First-principles data

orthorhombic Ir5RhPt2Al8 (Fmmm); LDA (remark: doubtful: it includes the strain energy of another functional's geometry); energy of mixing from Rh3PtAl4 and Ir3PtAl4 in the Pmmm structure: 0.861 meV/atom